Simulation summary

The (100) surface plane of cesium copper uranium selenide CsCuUSe3 [#63] (terminated by CsCuUSe3 over CsCuUSe3) was studied in r2SCAN+rVV10, where its on-site magnetic moment μ of the outermost U atoms equals 2.48 μ_B.
Within r2SCAN+U, a corundum-type chromia(10-11) slab (terminated by O over Cr, O and Cr) is found to have an on-site magnetic moment μ of the outermost Cr atoms of 2.17 μ_B.
Within r²SCAN, the (0001) surface plane of YMg2Ni9 intermetallic [#166] (terminated by a half-occupied layer of Ni over Mg) is found to have an on-site magnetic moment μ of the outermost Ni atoms of 0.62 μ_B.
Within r²SCAN, a fcc rhodium monohydride(111) slab (terminated by a half-occupied layer of H over Rh) is found to have an on-site magnetic moment μ of the outermost Rh atoms of 0.47 μ_B.
Within r²SCAN, the (10-1) surface of Cr4Al11 [P-1] (ending in Al over Al and CrAl3) is found to have an on-site magnetic moment μ of the outermost Cr atoms of 3.11 μ_B.
Within r²SCAN, the (100) surface plane of tungsten manganese boride W2MnB2 [#127] (terminated by a half-occupied layer of Mn over B) is found to have an on-site magnetic moment μ of the outermost Mn atoms of 3.94 μ_B.
Within r²SCAN, the (103) surface of Li2CuO2 [Immm] (ending in Li over O) is found to have an on-site magnetic moment μ of the outermost Cu atoms of 0.54 μ_B.
a RbMnF4·H2O(101) slab [#15] (terminated by H (out of FH) over Rb, F (out of FH) and O) was studied in r2SCAN+U, where its on-site magnetic moment μ of the outermost Mn atoms equals 3.21 μ_B.
Within r2SCAN+U, a BaNi3V2O10H2(0001) slab [#166] (terminated by a half-occupied layer of BaO2 over H) is found to have an on-site magnetic moment μ of the outermost Ni atoms of 1.67 μ_B.
The (001) surface plane of yttrium copper oxide Y2Cu2O5 [#62] (terminated by CuO2 over Y2CuO3) was studied in r²SCAN, where its on-site magnetic moment μ of the outermost Cu atoms equals 0.56 μ_B.
The (110) surface plane of cerium gallium chloride Ce3Ga4Cl [#140] (terminated by a half-occupied layer of Ce2Cl2 over Ce) was studied in r²SCAN, where its on-site magnetic moment μ of the outermost Ce atoms equals 1.18 μ_B.
Within r²SCAN, the (100) surface plane of hafnium vanadium germanide HfVGe [#129] (terminated by HfVGe over HfVGe) is found to have an on-site magnetic moment μ of the outermost V atoms of 1.76 μ_B.
The (102) surface of NiPt3 [P4/mmm] (ending in Pt over NiPt) was studied in r²SCAN, where its on-site magnetic moment μ of the outermost Pt atoms equals 0.23 μ_B and its on-site magnetic moment μ of the outermost Ni atoms equals 1.16 μ_B.
The (001) surface plane of Co4Ir5 intermetallic [#71] (terminated by a half-occupied layer of Ir over Co2Ir) was studied in r²SCAN, where its on-site magnetic moment μ of the outermost Co atoms equals 2.15 μ_B and its on-site magnetic moment μ of the outermost Ir atoms equals 0.54 μ_B.
Within r²SCAN, the (20-1) surface of La4Co2Sn5 [C2/m] (ending in half a plane of Sn over La) is found to have an on-site magnetic moment μ of the outermost Co atoms of 1.65 μ_B.
Within r²SCAN, the (100) surface plane of chromium nickel phosphide CrNiP [#62] (terminated by Cr over Ni) is found to have an on-site magnetic moment μ of the outermost Cr atoms of 3.23 μ_B.